DFT results

r²SCAN run on InGaZnO4 [P2/m], Ge migration by the interstitial mechanism, ordered crystalline, charge +4 (remark: In r2SCAN a form with the displaced host atom further from the guest, or the host further rearranged, lies up to 0.9 eV below the lowest compact form) finished: migration energy barrier along the [0 1 0] direction = 1.46 eV, E_m in the (0 0 1) plane (upper bound) = 2.07 eV, migration barrier ΔE_m in all three dimensions (upper limit) = 2.61 eV